According to r²SCAN, Re₂Ag [Cmmm] has a formation enthalpy of 0.66 eV/atom.
According to PET-OMat-S (machine-learned potential), CoAl₃ [R3̄m] has a formation enthalpy of -0.17 eV/atom. In the lab, CoAl3 (phase not stated) shows a formation enthalpy of -36.4 kcal/mol (298 K).
At the PBE level, Sn2Al [I4/mmm] shows a formation enthalpy of 0.13 eV/atom.
According to r²SCAN, chalcopyrite CGSe [I4̄2d] (remark: doubtful: it includes the strain energy of another functional's geometry) has a formation enthalpy of -0.57 eV/atom. In the lab, it shows a formation enthalpy of -316.6 kJ/mol.
According to r²SCAN, Ag₂ZnSnH₈ [P3m1] has a formation enthalpy of 0.48 eV/atom.
According to PBEsol, bismuth antimonate [P2₁/c] has a formation enthalpy of -1.33 eV/atom.
According to PBEsol, NbSnTe4 [P3m1] (remark: doubtful: it includes the strain energy of another functional's geometry) has a formation enthalpy of -0.19 eV/atom.
At the PBEsol level, VWO₅ [I4mm] shows a formation enthalpy of -2.13 eV/atom.
At the r²SCAN level, NbTaAl₁₀ [P312] (remark: doubtful: it includes the strain energy of another functional's geometry) shows a formation enthalpy of -0.21 eV/atom.
According to PET-OMAD-S (machine-learned potential), In₄Ga₂P₃As₃ [Cm] has a formation enthalpy of -0.23 eV/atom.
At the LDA level, Al4Se3S [P3m1] (remark: doubtful: it includes the strain energy of another functional's geometry) shows a formation enthalpy of -0.74 eV/atom.
At the r²SCAN level, Pd₄Pt₂Si₃ [Amm2] shows a formation enthalpy of -0.72 eV/atom.
According to PW91, In₃GaAl₂Sb₆ [P4̄m2] (remark: doubtful: it includes the strain energy of another functional's geometry) has a formation enthalpy of -0.13 eV/atom.
At the revPBE level, Fe₄Co₃Pt [P4/mmm] (remark: doubtful: it includes the strain energy of another functional's geometry) shows a formation enthalpy of -0.07 eV/atom.
At the PBE level, NiAs-type CuSn shows a formation enthalpy of -0.03 eV/atom.
At the PBEsol level, Mo3Ru3Ge2Si [P-6] shows a formation enthalpy of -0.16 eV/atom.